Task: estimate the HISS result for a silicon vacancy (V_Si) in 4H-SiC (on the hexagonal site of Si, net spin 2 μB at charge 0 and 3 μB at charge -1, in a metastable form at charge 0) (remark: may be a broken-symmetry spin state; such values missed their lab check).
Answer: relaxation energy (charge 0, from the geometry of charge -1) 0.26 eV, Huang Rhys factor (charge 0, from the geometry of charge -1) 3.8, effective phonon energy (charge 0, along the 0/-1 configuration coordinate) 55 meV, relaxation energy (charge -1, from the geometry of charge 0) 0.26 eV, Huang Rhys factor (charge -1, from the geometry of charge 0) 3.8 and effective phonon energy (charge -1, along the 0/-1 configuration coordinate) 55 meV

Task: estimate the r2SCAN result for bismuth on the silicon site (Bi_Si) in low quartz (SiO2) (net spin 0 μB at charge +1 and 1 μB at charge 0) (remark: such values missed their lab check).
Answer: relaxation energy (charge +1, from the geometry of charge 0) 1.13 eV, Huang Rhys factor (charge +1, from the geometry of charge 0) 50, effective phonon energy (charge +1, along the +1/0 configuration coordinate) 17 meV, relaxation energy (charge 0, from the geometry of charge +1) 1.12 eV, Huang Rhys factor (charge 0, from the geometry of charge +1) 43 and effective phonon energy (charge 0, along the +1/0 configuration coordinate) 20 meV

Q: What does DD-r²SCAN give for interstitial H next to interstitial H in monoclinic HfO2 (P21/c) (net spin 0 μB at charge 0 and 1 μB at charge -1) (remark: one charge is never the lowest (negative U); from an extrapolated curve; such values missed their lab check)?
A: The relaxation energy (charge -1, from the geometry of charge 0) is 1.06 eV.

Task: estimate the HISS result for a zirconium vacancy (V_Zr) in ordered Hf0.5Zr0.5O2 (Pc, no. 7) (net spin 1 μB at charge -3 and 0 μB at charge -4, in a metastable form at charge -4) (remark: one charge is never the lowest (negative U); such values missed their lab check).
Answer: relaxation energy (charge -3, from the geometry of charge -4) 1.71 eV, Huang Rhys factor (charge -3, from the geometry of charge -4) 47, effective phonon energy (charge -3, along the -3/-4 configuration coordinate) 33 meV, relaxation energy (charge -4, from the geometry of charge -3) 1.79 eV, Huang Rhys factor (charge -4, from the geometry of charge -3) 46 and effective phonon energy (charge -4, along the -3/-4 configuration coordinate) 35 meV

Q: What does DD-r²SCAN give for an indium vacancy (V_In) in InP (net spin 1 μB at charge -2 and 0 μB at charge -3) (remark: such values missed their lab check)?
A: The relaxation energy (charge -2, from the geometry of charge -3) is 0.26 eV, the Huang Rhys factor (charge -2, from the geometry of charge -3) is 20, the effective phonon energy (charge -2, along the -2/-3 configuration coordinate) is 12 meV, the relaxation energy (charge -3, from the geometry of charge -2) is 0.42 eV, the Huang Rhys factor (charge -3, from the geometry of charge -2) is 31 and the effective phonon energy (charge -3, along the -2/-3 configuration coordinate) is 13 meV.

Q: What does HSE06 give for the vacancy–hydrogen complex (V_Ga–H_i) in GaN (net spin 1 μB at charge +1 and 2 μB at charge 0) (remark: the spin is unsure; may be a broken-symmetry spin state; such values missed their lab check)?
A: The relaxation energy (charge +1, from the geometry of charge 0) is 0.61 eV, the Huang Rhys factor (charge +1, from the geometry of charge 0) is 16, the effective phonon energy (charge +1, along the +1/0 configuration coordinate) is 33 meV, the relaxation energy (charge 0, from the geometry of charge +1) is 0.46 eV, the Huang Rhys factor (charge 0, from the geometry of charge +1) is 12 and the effective phonon energy (charge 0, along the +1/0 configuration coordinate) is 31 meV.

Q: What does DD-r²SCAN give for an antimony-vacancy complex (Sb_Ge–V_Ge) in Ge (net spin 1 μB at charge 0 and 2 μB at charge -1) (remark: the spin is unsure; depends on the cell's size; such values missed their lab check)?
A: The relaxation energy (charge 0, from the geometry of charge -1) is 0.01 eV, the Huang Rhys factor (charge 0, from the geometry of charge -1) is 1.8, the effective phonon energy (charge 0, along the 0/-1 configuration coordinate) is 7 meV, the relaxation energy (charge -1, from the geometry of charge 0) is 0.04 eV, the Huang Rhys factor (charge -1, from the geometry of charge 0) is 5.4 and the effective phonon energy (charge -1, along the 0/-1 configuration coordinate) is 8 meV.

Q: What does DD-r²SCAN give for a carbon interstitial (C_i) in beta-Si3N4 (net spin 1 μB at charge +1 and 2 μB at charge 0, in a metastable form at charge 0) (remark: a lower electronic state was found; such values missed their lab check)?
A: The relaxation energy (charge +1, from the geometry of charge 0) is 1.38 eV, the Huang Rhys factor (charge +1, from the geometry of charge 0) is 16, the effective phonon energy (charge +1, along the +1/0 configuration coordinate) is 79 meV, the relaxation energy (charge 0, from the geometry of charge +1) is 3.03 eV, the Huang Rhys factor (charge 0, from the geometry of charge +1) is 62 and the effective phonon energy (charge 0, along the +1/0 configuration coordinate) is 46 meV.

Q: What does HISS give for Sn on Ga's site next to a vacancy of O in InGaZnO4 (P2/m) (with its cations ordered, on the O site with 1 Ga + 3 In neighbours at a mean 2.15 Å, net spin 0 μB at charge +3 and 1 μB at charge +2, in a metastable form at charge +2) (remark: one charge is never the lowest (negative U); the pair isn't bound at some charges; such values missed their lab check)?
A: The relaxation energy (charge +3, from the geometry of charge +2) is 1.69 eV, the Huang Rhys factor (charge +3, from the geometry of charge +2) is 93, the effective phonon energy (charge +3, along the +3/+2 configuration coordinate) is 16 meV, the effective phonon energy (charge +2, along the +3/+2 configuration coordinate) is 20 meV and the emission width at 0 K (hole capture at charge +2) is 0.46 eV.

Q: What does HSE06 give for In on Si's site next to a vacancy of Si in diamond cubic Si (Fd-3m) (net spin 1 μB at charge 0 and 2 μB at charge -1) (remark: it has rearranged away from the named sites; the spin is unsure; such values missed their lab check)?
A: The relaxation energy (charge 0, from the geometry of charge -1) is 0.03 eV, the Huang Rhys factor (charge 0, from the geometry of charge -1) is 1.3, the effective phonon energy (charge 0, along the 0/-1 configuration coordinate) is 24 meV, the relaxation energy (charge -1, from the geometry of charge 0) is 0.04 eV, the Huang Rhys factor (charge -1, from the geometry of charge 0) is 1.4 and the effective phonon energy (charge -1, along the 0/-1 configuration coordinate) is 25 meV.

Task: estimate the HISS result for a vacancy of Hf in HfSiO4 (I41/amd) (net spin 1 μB at charge -3 and 0 μB at charge -4) (remark: one charge is never the lowest (negative U); such values missed their lab check).
Answer: relaxation energy (charge -3, from the geometry of charge -4) 1.46 eV, Huang Rhys factor (charge -3, from the geometry of charge -4) 34, effective phonon energy (charge -3, along the -3/-4 configuration coordinate) 37 meV, relaxation energy (charge -4, from the geometry of charge -3) 1.71 eV, Huang Rhys factor (charge -4, from the geometry of charge -3) 35 and effective phonon energy (charge -4, along the -3/-4 configuration coordinate) 45 meV

Q: What does DD-r²SCAN give for a vacancy of O in monoclinic ZrO2 (P21/c) (on the O site with 4 Zr neighbours at a mean 2.21 Å, net spin 0 μB at charge 0 and 1 μB at charge -1) (remark: such values missed their lab check)?
A: The relaxation energy (charge 0, from the geometry of charge -1) is 0.75 eV, the Huang Rhys factor (charge 0, from the geometry of charge -1) is 16, the effective phonon energy (charge 0, along the 0/-1 configuration coordinate) is 38 meV and the effective phonon energy (charge -1, along the 0/-1 configuration coordinate) is 37 meV.